{"compound": "α-cristobalite SiO2(101) terminated by 4.9 non-geminal single silanol groups per nm²", "system": "reaction O-VO(OiPr)2* + H2O + H2O → O-VO(OH)(OiPr)* + iPrOH + H2O (co-reactant's ligand exchange; following O-H* + VO(OiPr)3 → O-VO(OiPr)2* + iPrOH; the grafted V is bonded to one O of the surface), surface cell area 1.63 nm²", "method": "r2SCAN+rVV10", "zero-point vibrational energy (ZPVE) correction to the barrier height, measured from the adsorbed state [eV]": -0.09, "zero-point correction to E_TS, with the separated reactants as the zero of energy [eV]": 0.14, "zero-point correction to the co-adsorption energy of both molecules before reaction [eV]": 0.23, "change in the reaction energy on including ZPE, for separated reactants going to separated products [eV]": 0.10}
{"compound": "otherwise clean Ge(001)-2×1 with its in-plane lattice constant strained by −3.0%", "system": "reaction SiH2* → SiH* + H* (decomposition of an adsorbed fragment; the group's H moves to a surface Ge atom that is bonded to its site) bridging neighbouring atoms of two dimers in one row (Ge and Ge), surface cell area 2.41 nm²", "method": "r2SCAN+rVV10", "zero-point correction to the activation barrier [eV]": -0.09}
{"compound": "otherwise clean Si(001)-2×1 with its in-plane lattice constant strained by −1.5%", "system": "reaction SiH3* → SiH2* + H* (decomposition of an adsorbed fragment; the group's H moves to a surface Si atom that is three or more bonds from its site, and its Si atom bonds to a surface Si atom that is two bonds from its site) at the two atoms of one dimer (Si-SiH3 and Si-H), surface cell area 2.29 nm²", "method": "r2SCAN+rVV10", "remark": "a bare dimer is flat rather than buckled in some state; its electronic state is in doubt", "zero-point correction to the activation barrier [eV]": -0.10}